Calculations on Mo4Bi2LiRbO16 [C2/c] with HSE06 yield a theoretical energy gap of 3.96 eV.
Calculations on Ta2AcCsO7 [P4/mmm] with r2SCAN yield a ΔE_hull of 0.0 meV per atom, an energy of cohesion of 6.87 eV per atom, a density ρ of 7.84 g/cm³ and a heat of formation with spin-orbit effects included of -3.225 eV per atom.